First-principles data

At the transition-state theory on HSE06-D3(BJ)//r²SCAN+rVV10 level, the reaction Ru(tmm)(CO)3 → Ru(tmm)(CO)2* + CO (Ru(tmm)(CO)3 = tricarbonyl(trimethylenemethane)ruthenium) at a full inhibitor layer of CF3COOH (bound by CF3COOH + OH* → C2O2F3* + H2O; 3.4 per nm²), less one molecule per cell, on a-SiO2 with a surface OH coverage of 4.1 per nm² (at a gas pressure of 10 Pa, in a 1.45 nm² simulation cell) (remark: not checked against measurements; an unconfirmed saddle; one patch of a glass that a learned potential made; the slab has a lower form; with estimated vibrations) shows a base-10 logarithm of the unimolecular rate constant from the adsorbed state in s⁻¹ at 250 °C of -6.6.
At the transition-state theory on ωB97M-V//r²SCAN+rVV10 level, the reaction N-H* + Hf(NMe2)4 → N-Hf(NMe2)3* + HNMe2 (Hf(NMe2)4 = tetrakis(dimethylamido)hafnium) at a full inhibitor layer of bis(dimethylamino)dimethylsilane (bound by SiMe2(NMe2)2 + H* → SiC4H12N* + C2H7N; 2.0 per nm²) on β-Si3N4(0001) surface terminated with 6.0 OH nm⁻² and 6.0 NH nm⁻² (at a gas pressure of 10 Pa, in a 1.50 nm² simulation cell) (remark: not checked against measurements; a surface atom is drawn up, over an unknown barrier; from a constrained structure, not a true saddle; other bonds change too; the slab has a lower form; with estimated vibrations) shows a base-10 logarithm of the unimolecular rate constant from the adsorbed state in s⁻¹ at 250 °C of -35.3.